Calculations on a Zn atom (neighbours O at 1.92, 1.97, 2.01 and 2.45 Å; nearest metal Zn at 2.93 Å; 3.8 Å from the defect) at an O vacancy holding one H (charge 0; as H on metal; the missing O was bonded to 2 Ga and 1 Zn; nearest metals Zn at 1.8 Å, Ga at 1.8 Å, Ga at 2.4 Å, Ga at 3.0 Å and Ga at 3.3 Å) in a-GaZnO (Ga:Zn = 2:1) with HSE06 on r2SCAN geometries (remark: not checked against measurements; a learned potential made the glass; the isotropic part lacks core polarization; this form is never the stable one in HSE06) yield a ⁶⁷Zn isotropic hyperfine parameter A$_{iso}$ of -12.5 MHz, a ⁶⁷Zn hyperfine principal value (smallest in magnitude) of -11.9 MHz, a zinc-67 principal hyperfine parameter A of intermediate magnitude of -12.6 MHz and a principal value of A(⁶⁷Zn) with the largest magnitude of -12.9 MHz.

With LAK on r2SCAN geometries, we obtain for a Zn atom (neighbours O at 1.93, 1.98, 2.01, 2.22 and 2.37 Å; nearest metal Zn at 3.03 Å; 3.54 Å from the defect) at interstitial H (charge 0; as H on metal; nearest metals Zn at 1.6 Å, Zn at 1.8 Å, Zn at 2.4 Å, Zn at 3.2 Å and Zn at 3.3 Å) in amorphous 5:1:6 indium-gallium-zinc oxide (remark: a learned potential made the glass; the structure isn't a minimum in HSE06; the isotropic part lacks core polarization; this form is never the stable one in HSE06) a ⁶⁷Zn isotropic hyperfine parameter A$_{iso}$ of -10.7 MHz, a ⁶⁷Zn hyperfine principal value (smallest in magnitude) of -8.4 MHz, a zinc-67 principal hyperfine parameter A of intermediate magnitude of -10.8 MHz and a principal value of A(⁶⁷Zn) with the largest magnitude of -12.9 MHz.

With HSE06 on r2SCAN geometries, we obtain for a Zn atom (neighbours O at 1.96, 1.97, 1.98 and 1.99 Å; nearest metal Ga at 3.14 Å; 5.21 Å from the defect) at interstitial H (charge 0; as a hydroxyl; nearest metals Ga at 2.4 Å, Zn at 2.5 Å, Ga at 2.6 Å, Zn at 2.7 Å and Zn at 2.8 Å) in amorphous Ga-Zn oxide (Ga:Zn = 1:2) (remark: not checked against measurements; a learned potential made the glass; the isotropic part lacks core polarization; this form is never the stable one in HSE06) a ⁶⁷Zn isotropic hyperfine parameter A$_{iso}$ of 15.5 MHz, a ⁶⁷Zn hyperfine principal value (smallest in magnitude) of 14.3 MHz, a zinc-67 principal hyperfine parameter A of intermediate magnitude of 14.8 MHz and a principal value of A(⁶⁷Zn) with the largest magnitude of 17.3 MHz.

Calculations on a Zn atom (neighbours O at 1.92, 1.94 and 2.03 Å; nearest metal Zn at 2.84 Å; 1.9 Å from the defect) at an O vacancy (charge +1; the missing O was bonded to 4 Zn; nearest metals Zn at 1.9 Å, Zn at 2.1 Å, Zn at 2.3 Å, Zn at 3.1 Å and In at 3.5 Å) in amorphous 1:1:4 indium-gallium-zinc oxide with LAK on r2SCAN geometries (remark: not checked against measurements; a learned potential made the glass; the isotropic part lacks core polarization; this form is never the stable one in HSE06) yield a ⁶⁷Zn isotropic hyperfine parameter A$_{iso}$ of 158 MHz, a ⁶⁷Zn hyperfine principal value (smallest in magnitude) of 148 MHz, a zinc-67 principal hyperfine parameter A of intermediate magnitude of 152 MHz and a principal value of A(⁶⁷Zn) with the largest magnitude of 173 MHz.

With r²SCAN, we obtain for a Zn atom (neighbours O at 1.90, 1.99, 2.01 and 2.13 Å; H at 1.74 Å; nearest metal Zn at 2.96 Å; 1.74 Å from the defect) at interstitial H (charge 0; as H on metal; nearest metals Zn at 1.7 Å, Zn at 1.8 Å, Ga at 2.9 Å, Ga at 3.0 Å and In at 3.1 Å) in amorphous 1:4:1 indium-gallium-zinc oxide (remark: a learned potential made the glass; the structure isn't a minimum in HSE06; the isotropic part lacks core polarization; this form is never the stable one in HSE06) a ⁶⁷Zn isotropic hyperfine parameter A$_{iso}$ of -47.0 MHz, a ⁶⁷Zn hyperfine principal value (smallest in magnitude) of -31.8 MHz, a zinc-67 principal hyperfine parameter A of intermediate magnitude of -43.2 MHz and a principal value of A(⁶⁷Zn) with the largest magnitude of -65.9 MHz.

With r²SCAN, we obtain for a Zn atom (neighbours O at 1.88, 1.97 and 1.99 Å; nearest metal Zn at 2.84 Å; 2.11 Å from the defect) at an O vacancy (charge +1; the missing O was bonded to 4 Zn; nearest metals Zn at 1.8 Å, Zn at 2.1 Å, Zn at 2.7 Å, Zn at 2.8 Å and Ga at 3.5 Å) in amorphous 1:3:6 indium-gallium-zinc oxide (remark: not checked against measurements; a learned potential made the glass; the isotropic part lacks core polarization; this form is never the stable one in HSE06) a ⁶⁷Zn isotropic hyperfine parameter A$_{iso}$ of 212 MHz, a ⁶⁷Zn hyperfine principal value (smallest in magnitude) of 201 MHz, a zinc-67 principal hyperfine parameter A of intermediate magnitude of 204 MHz and a principal value of A(⁶⁷Zn) with the largest magnitude of 231 MHz.

With LAK on r2SCAN geometries, we obtain for a Zn atom (neighbours O at 1.94, 2.01 and 2.35 Å; nearest metal Zn at 2.74 Å; 2.86 Å from the defect) with the most spin in its sphere at an O vacancy holding one H (charge 0; as H on metal; the missing O was bonded to 1 Ga and 3 Zn; nearest metals Ga at 1.9 Å, Zn at 2.4 Å, Zn at 2.6 Å, Ga at 2.8 Å and Zn at 2.9 Å) in a-GaZnO (Ga:Zn = 1:1) (remark: not checked against measurements; a learned potential made the glass; the isotropic part lacks core polarization; this form is never the stable one in HSE06) a ⁶⁷Zn isotropic hyperfine parameter A$_{iso}$ of 337 MHz, a ⁶⁷Zn hyperfine principal value (smallest in magnitude) of 327 MHz, a zinc-67 principal hyperfine parameter A of intermediate magnitude of 329 MHz and a principal value of A(⁶⁷Zn) with the largest magnitude of 356 MHz.

Calculations on a Zn atom (neighbours O at 1.87, 1.91 and 1.93 Å; nearest metal Ga at 3.16 Å; 2.49 Å from the defect) at interstitial H (charge 0; as H on metal; nearest metals Zn at 1.7 Å, In at 2.2 Å, Zn at 2.5 Å, Ga at 2.8 Å and In at 3.1 Å) in amorphous InGaZnO$_{4}$ with a low mass density of 5.24 g cm⁻³ with LAK on r2SCAN geometries (remark: a learned potential made the glass; the structure isn't a minimum in HSE06; the isotropic part lacks core polarization; this form is never the stable one in HSE06) yield a ⁶⁷Zn isotropic hyperfine parameter A$_{iso}$ of -8.0 MHz, a ⁶⁷Zn hyperfine principal value (smallest in magnitude) of -7.3 MHz, a zinc-67 principal hyperfine parameter A of intermediate magnitude of -8.0 MHz and a principal value of A(⁶⁷Zn) with the largest magnitude of -8.6 MHz.

With HSE06 on r2SCAN geometries, we obtain for a Zn atom (neighbours O at 2.02, 2.05, 2.06 and 2.24 Å; H at 1.76 Å; nearest metal Zn at 2.76 Å; 1.76 Å from the defect) at interstitial H (charge 0; as H on metal; nearest metals Zn at 1.7 Å, Zn at 1.8 Å, Zn at 2.5 Å, Zn at 2.8 Å and Zn at 2.8 Å) in a-InZnO (In:Zn = 1:3) (remark: a learned potential made the glass; the structure isn't a minimum in HSE06; the isotropic part lacks core polarization; this form is never the stable one in HSE06) a ⁶⁷Zn isotropic hyperfine parameter A$_{iso}$ of -41.7 MHz, a ⁶⁷Zn hyperfine principal value (smallest in magnitude) of -23.2 MHz, a zinc-67 principal hyperfine parameter A of intermediate magnitude of -47.5 MHz and a principal value of A(⁶⁷Zn) with the largest magnitude of -54.4 MHz.

With HSE06 on r2SCAN geometries, we obtain for a Zn atom (neighbours O at 1.90, 1.96 and 2.06 Å; nearest metal Zn at 2.65 Å; 1.83 Å from the defect) with the most spin in its sphere at an O vacancy (charge +1; the missing O was bonded to 4 Zn; nearest metals Zn at 1.8 Å, Zn at 1.9 Å, Zn at 2.0 Å, Zn at 2.4 Å and Zn at 3.1 Å) in a-GaZnO (Ga:Zn = 1:5) (remark: not checked against measurements; a learned potential made the glass; the isotropic part lacks core polarization; this form is never the stable one in HSE06) a ⁶⁷Zn isotropic hyperfine parameter A$_{iso}$ of 295 MHz, a ⁶⁷Zn hyperfine principal value (smallest in magnitude) of 281 MHz, a zinc-67 principal hyperfine parameter A of intermediate magnitude of 285 MHz and a principal value of A(⁶⁷Zn) with the largest magnitude of 318 MHz.

With r²SCAN, we obtain for a Zn atom (neighbours O at 1.93, 1.99, 2.00 and 2.04 Å; H at 1.82 Å; nearest metal Zn at 2.86 Å; 1.82 Å from the defect) at interstitial H (charge 0; as H on metal; nearest metals Zn at 1.7 Å, Zn at 1.8 Å, Zn at 2.1 Å, Zn at 3.0 Å and Zn at 3.1 Å) in a-InZnO (In:Zn = 1:5) (remark: a learned potential made the glass; the structure isn't a minimum in HSE06; the isotropic part lacks core polarization; this form is never the stable one in HSE06) a ⁶⁷Zn isotropic hyperfine parameter A$_{iso}$ of -43.7 MHz, a ⁶⁷Zn hyperfine principal value (smallest in magnitude) of -30.2 MHz, a zinc-67 principal hyperfine parameter A of intermediate magnitude of -42.5 MHz and a principal value of A(⁶⁷Zn) with the largest magnitude of -58.3 MHz.

With HSE06 on r2SCAN geometries, we obtain for a Zn atom (neighbours O at 1.94, 1.97, 1.97 and 2.03 Å; nearest metal Zn at 2.74 Å; 4.12 Å from the defect) at an O vacancy (charge +1; the missing O was bonded to 1 In and 2 Ga; nearest metals Ga at 1.8 Å, In at 2.3 Å, Ga at 2.6 Å, Ga at 3.4 Å and Ga at 3.8 Å) in amorphous 2:3:1 indium-gallium-zinc oxide (remark: not checked against measurements; a learned potential made the glass; the isotropic part lacks core polarization; this form is never the stable one in HSE06) a ⁶⁷Zn isotropic hyperfine parameter A$_{iso}$ of 27.2 MHz, a ⁶⁷Zn hyperfine principal value (smallest in magnitude) of 26.3 MHz, a zinc-67 principal hyperfine parameter A of intermediate magnitude of 26.4 MHz and a principal value of A(⁶⁷Zn) with the largest magnitude of 28.9 MHz.